Simulation summary

non-crystalline In-Zn oxide of metal composition In:Zn = 5:1, Zn atom (bonded to 4 O; 3.19 Å from the defect) at an O vacancy (charge +2; the missing O was bonded to 2 In and 1 Zn; nearest metals Zn at 2.3 Å, In at 2.3 Å, In at 2.5 Å, Zn at 3.0 Å and Zn at 3.1 Å) by r2SCAN meta-GGA (remark: such values missed their lab check; a learned potential made the glass) -> quadrupole coupling C_Q of ⁶⁷Zn 14.0 MHz, field-gradient asymmetry η 0.85
aqueous Si–Si bond cleavage in Si(SiH₃)₃-SiH₃ (a cluster model of silicon) by H2O with the assistance of H₃PO₄, 3 further explicit waters, etchant at 1 mol/L, associative path by r2SCAN-D4/SMD//B3LYP-D4 (remark: this method missed its lab check) -> Gibbs energy barrier at 25 °C (largest rise from the reactants or any minimum reached first) 164.9 kJ/mol, log10 of the Eyring rate per bond in s⁻¹ (25 °C, 1 mol/L of etchant) -16.1
gaseous Mg(OEt), name: ethoxomagnesium by binary-encounter-Bethe (BEB) theory on G0W0 levels//ωB97X-D3(BJ) (remark: not checked against measurements) -> electron energy at the peak of the ionization cross section 66 eV
decomposition of SiH₂CH₃* into SiHCH₃* and H* over Ni/Si-terminated NiSi(010) (lattice constants ordered b < a < c) by harmonic transition-state theory on r2SCAN+rVV10//rev-vdW-DF2 (remark: the same calculation in rev-vdW-DF2 missed its lab check on barriers; a bond is so stretched that an adsorbate may be little more than its pieces; the path may not begin at the reactant's pose; no saddle, as the path falls straight to the products) -> log10 of the forward rate constant in s⁻¹ (200 °C) 12.3, log10 of the forward rate constant in s⁻¹ (300 °C) 12.4, log10 of the forward rate constant in s⁻¹ (400 °C) 12.5